Calculated properties

When Zr4V4SiGe3 (Pm) is calculated with PBEsol (remark: without LO-TO splitting), the top zone-centre optical mode is 385 cm-1.
When TiFeRhGe (No. 216) is calculated with MACE-MPA-0 (machine-learned potential) (remark: without LO-TO splitting), the top zone-centre optical mode is 226 cm-1.
When ordered Hf0.5Zr0.5GeO4 (No. 111) is calculated with SevenNet-l3i5 (machine-learned potential) (remark: without LO-TO splitting), the top zone-centre optical mode is 812 cm-1.
We ran r2SCAN+D3(BJ)-ATM on ordered AuAl0.5Ga0.5O2 (No. 166) (remark: without LO-TO splitting) and found that its top zone-centre optical mode is 741 cm-1.